{"compound": "amorphous SiO2 with 4.1 OH per nm²", "system": "Si atom (in a molecule with no bond to the surface; bonded to 3 C and Cl) of intact adsorbed SiMe3Cl, coverage 0.69 per nm²", "method": "HSE06 ΔSCF on r2SCAN+rVV10 geometries", "remark": "its lab check passed, but had no case like this; one small patch, and a learned potential made the glass; the surface is metastable, as it has a lower form", "Si 2p3/2 BE (vs. E_vac of the adsorbate-free surface, one-point calibration to experiment) [eV]": 106.81, "Si 2p3/2 core-level shift with respect to the substrate line [eV]": -2.11}